First-principles data

formula, symmetry, system, functional, result
Al4CuCoW2, R-3m, -, SevenNet-0 (machine-learned potential), lowest optical phonon at the zone centre (negative if imaginary) -76.00 cm⁻¹
LiCsTeBr4Cl2, C2, under 2 GPa, DFT-HSE06, lattice constant a 6.624 Å; lattice constant c 7.494 Å; density 3.695 g/cm³; mean distance to the nearest neighbour 2.645 Å; shortest distance from Cs to its first shell of neighbours 3.241 Å; longest distance from Cs to its first shell of neighbours 3.482 Å